Simulation summary

Within r2SCAN+rVV10, the point defect Nb_As in alpha-As2Te3 (C2/m) (at the 4i position with 6 Te nearest neighbours at 2.87 Å on average) is found to have a distance from the Nb atom to its nearest neighbour, Te (charge +2) of 2.64 Å, a displacement of the Nb atom from the lattice site (charge +2) of 0.05 Å, a distance from the Nb atom to its nearest neighbour, Te (charge +1) of 2.77 Å, a displacement of the Nb atom from the lattice site (charge +1) of 0.13 Å, a distance from the Nb atom to its nearest neighbour, As (charge -2) of 2.60 Å and a displacement of the Nb atom from the lattice site (charge -2) of 0.65 Å.